Computed values

We ran PBEsol on Sb substituting for P in GaAl5PAs5 (Pmm2) (1 in 4) and found that its substitution energy E_sub is 0.89 eV.
When a Ga dopant on a Cu site in tricopper nitride (Cu3N) (Pm-3m, No. 221) (1 in 24) is calculated with PBEsol, the substitution energy E_sub is 0.12 eV.
When an As dopant on a Co site in cobalt distannide (CoSn2) (I4/mcm, No. 140) (1 in 8) is calculated with SCAN+rVV10 (remark: doubtful: it includes the strain energy of another functional's geometry), the substitution energy E_sub is 1.79 eV.
When a Nb dopant on a Ta site in HfTaVSi6 (hafnium tantalum vanadium silicide) (P2, No. 3) (1 in 4) is calculated with HSE06, the substitution energy E_sub is -0.23 eV.
When a Zn dopant on an Al site in YAlC (yttrium aluminum carbide) (Cmcm, No. 63) (1 in 12) is calculated with HSE06, the substitution energy E_sub is 0.78 eV.
We ran r²SCAN on Li substituting for Cu (site 2 of 3) in Y6CoCu5 (C2/m) (1 in 10) and found that its substitution energy E_sub is 0.59 eV.
When an As dopant on a P site in TiNi4P2 (titanium nickel phosphide) (P42/mnm, No. 136) (1 in 8) is calculated with r²SCAN, the substitution energy E_sub is 1.06 eV.
When La substituting for Hf in Hf2TiSe4Te2 (C2/m) (1 in 6) is calculated with rVV10, the substitution energy E_sub is -0.20 eV.
We ran r2SCAN-L on a Ge dopant on a Si site (next to 5 Si, 1 V and 4 W) in VWSi4 (vanadium tungsten silicide) (P4/mmm, No. 123) (1 in 16) (remark: doubtful: it includes the strain energy of another functional's geometry) and found that its substitution energy E_sub is 0.68 eV.
When a Zr dopant on a Ti site (next to 8 Ir) in Ti5MnIr6 intermetallic (Immm, No. 71) (1 in 10) is calculated with r²SCAN (remark: doubtful), the substitution energy E_sub is 0.81 eV.
When a Pb dopant on a Pd site in TiPdGe (titanium palladium germanide) (P-62m, No. 189) (1 in 9) is calculated with HSE06 (remark: doubtful: it includes the strain energy of another functional's geometry), the substitution energy E_sub is 3.89 eV.
We ran r²SCAN on a Ga dopant on a B site in Sc2Rh5CuB2 (scandium rhodium copper boride) (P4/mbm, No. 127) (1 in 8) and found that its substitution energy E_sub is 1.06 eV.